DFT results

| Formula | Space group | Case | Method | Remark | Result |
|---|---|---|---|---|---|
| Fe7Pd6 | #55 | - | r2SCAN | - | net moment 1.71 μB/atom |
| Mg6MoTe35O78 | P1 | - | r2SCAN | the magnetic order is undecided | net moment 0.02 μB/atom |
| Cs2Sc6Se9 | #162 | - | r2SCAN | - | net moment 0.00 μB/atom |
| InGa2Se3 | P-31m | (0001) surface | r²SCAN+rVV10 | - | ionization energy 5.70 eV |
| strontium orthoarsenate | #166 | point defect F_O | the study of a defect in HSE06 (with r²SCAN's lattice and size correction) | - | F's donor level below the conduction-band bottom, by HSE06 2.52 eV; defect's acceptor level by HSE06, above the valence-band top 3.70 eV; defect's deepest level by HSE06, from the nearer band edge 2.52 eV |
| Y4HfN5 | #166 | - | r2SCAN | - | shear modulus 137 GPa; Young's modulus 330 GPa |
| MgBe4Te5 | Cmc21 | - | derived from a search for surface states (r²SCAN+rVV10) | may differ on a face or cut of like energy | share of the crystal's semilocal gap that the face keeps 96 % |
| Ru5Si | #189 | compare: mixture | LDA | - | volume in LDA 12.94 Å³ per atom; formation energy in LDA -0.040 eV per atom |
| zirconium dibromide | #2 | - | r²SCAN+rVV10 | - | computed band gap 0.65 eV |
| Ni6PdSi | #123 | (001) facet | r2SCAN | - | surface energy 2.10 J/m2 |
| Ti2Al3N | #194 | (0001) facet, slab: large | learned potential, on a structure that it relaxed and DFT didn't | - | adsorption energy of Cl by a learned potential, on a structure that it relaxed and DFT didn't -1.56 eV; adsorption energy of OH by a learned potential, on a structure that it relaxed and DFT didn't -1.33 eV; adsorption energy of Cl less that of OH by a learned potential, on a structure that it relaxed and DFT didn't -0.23 eV |
| SrLaSc3RuSn2 | #123 | - | r2SCAN | - | bulk modulus 59 GPa |
| Zn3Ga4Ge6N14 | #143 | - | a learned potential, on a structure that the potential relaxed and DFT didn't | - | volume by a learned potential, on a structure that it relaxed and DFT didn't 11.59 Å³ per atom; formation energy by a learned potential, on a structure that it relaxed and DFT didn't -0.368 eV per atom; energy above rivals by a learned potential, on a structure that it relaxed and DFT didn't 35 meV per atom |
| Pd15Se2 | #51 | - | r2SCAN | the magnetic order is undecided | net moment 0.21 μB/atom |
| Lu6Y4Te15 | #12 | - | r²SCAN+D4 | - | bulk modulus 35 GPa |
| MgTi5O10 | #11 | - | r2SCAN | the magnetic order is undecided | largest atomic moment 0.48 μB; magnetisation 0.13 T; size of the spin polarisation at Fermi level 100 %; lead of parallel spins over the best other order -1 meV per magnetic atom |
| YZrN2 | #166 | - | r2SCAN | - | shear modulus 156 GPa; Young's modulus 378 GPa |
| La2ScZrN4 | #51 | - | r2SCAN | - | energy of formation -1.74 eV/atom |
| PdPtCu | #156 | - | r2SCAN | - | density 14.39 g/cm³; energy above competing phases 26 meV/atom; cohesive energy 4.66 eV/atom; states at Fermi level 1.05 per eV per atom |
| Ta3O7Br | Cmcm | (010) surface | r2SCAN | - | surface energy 0.03 J/m2 |
| CdSnS2 | #166 | - | HSE06 | - | computed least direct gap 1.20 eV; computed band gap with spin-orbit coupling 0.78 eV |
| Ba3PN | #62 | - | r2SCAN | - | volume 29.3 Å³/atom |
| LaMgPd | #189 | - | r2SCAN | - | energy of formation -0.66 eV/atom |
| Ca2LaMoO5N | #4 | - | HSE06 | - | computed band gap 3.41 eV |